DFT results

a free-standing (0001) film of 8 cation layers cut from hexagonal (P-3m1) La2O3, indexed on a 3.9 × 3.9 × 6.1 Å cell, bare by r2SCAN on r2SCAN+rVV10 geometries (remark: not checked against measurements) → E_surf (mean of both faces) 0.8 J/m2, ΔE relative to bulk P-3m1 hexagonal phase 164.6 meV per cation, magnitude of the vacuum-level offset between the two faces 0.00 eV
slab model of the orthorhombic Pbcn ZrO2 (010) surface (free-standing, 8 cation layers), pristine surface, indexed using lattice parameters 5.0, 5.6 and 5.2 Å by one-shot HSE06 on r2SCAN+rVV10 orbitals and geometries (remark: not checked against measurements; the Pbcn crystal isn't quite a minimum; it may have no barrier to the lower form; only metastable) → E_surf (mean of both faces) 2.4 J/m2, E_rel (reference: bulk monoclinic P21/c) 602.1 meV per cation